Mn solute substituting for Ir at the 60° dislocation with Burgers vector 1/2⟨110⟩ in Ir [Fm-3m, cubic] (b = 1/2⟨110⟩, line direction ⟨110⟩, slip plane (111), defect spacing of 8.1 Å along the line) was studied in GGA-PBEsol, where its distance from Mn to its nearest atom (at the core) equals 2.54 Å, its Löwdin charge of Mn (at the core) equals 0.39 e, its Hirshfeld moment of Mn (at the core) equals 2.23 μB, its distance of its best site from the core's centre equals 6.2 Å and its excess Voronoi volume of its best site in the clean core equals -1.8 %.

Substitutional Mn on the Mo site at an edge dislocation with a ⟨100⟩ Burgers vector in Mo [Im-3m, cubic] (b = ⟨100⟩, ξ ∥ ⟨011⟩, (011) glide plane, defect repeated periodically every 8.9 Å along the line) was studied in GGA-PBEsol, where its distance from Mn to its nearest atom (at the core) equals 2.42 Å, its Löwdin charge of Mn (at the core) equals 0.28 e, its distance of its best site from the core's centre equals 1.7 Å and its excess Voronoi volume of its best site in the clean core equals -6.2 %.

Within GGA-PBEsol, Mn solute substituting for Au at the 60° dislocation with Burgers vector 1/2⟨110⟩ in Au [Fm-3m, cubic] (b = 1/2⟨110⟩, line direction ⟨110⟩, slip plane (111), defect spacing of 8.7 Å along the line) is found to have a distance from Mn to its nearest atom (at the core) of 2.77 Å, a Löwdin charge of Mn (at the core) of 0.51 e, a Hirshfeld moment of Mn (at the core) of 3.97 μB, a distance of its best site from the core's centre of 6.4 Å and an excess Voronoi volume of its best site in the clean core of -0.7 %.

Within r²SCAN, Mn_Ga substitutional defect at a 30° Shockley partial with P core in GaP [F-43m, cubic] (Burgers vector 1/6⟨112⟩, line along ⟨110⟩, glide plane (111), core structure: glide set, with its core atoms paired along the line, one defect per 15.4 Å of line) is found to have a distance from Mn to its nearest atom (at the core, charge -1) of 2.42 Å, a Löwdin charge of Mn (at the core, charge -1) of 1.08 e, a Hirshfeld moment of Mn (at the core, charge -1) of 4.33 μB, a distance of its best site from the core's centre (charge -1) of 1.7 Å and an excess Voronoi volume of its best site in the clean core (charge -1) of 9.5 %.